Calculated properties

the Sr-Au-Al compound Sr₃Au₂Al₄ (C2/m, No. 12) was studied in DFT (r2SCAN), where its computed E_g equals 0.00 eV.
BaPdZnAs₂ (barium palladium zinc arsenide) (I4̄m2, No. 119) was studied in hybrid DFT (HSE06), where its computed E_g equals 0.00 eV.
Na₂MgThTe₄ (sodium magnesium thorium telluride) (P2/m, No. 10) was studied in hybrid DFT (HSE06), where its computed E_g equals 1.71 eV.
Ba₅Ga₂Ge₇ (barium gallium germanide) (C2/m, No. 12) was studied in hybrid DFT (HSE06), where its computed E_g equals 0.00 eV.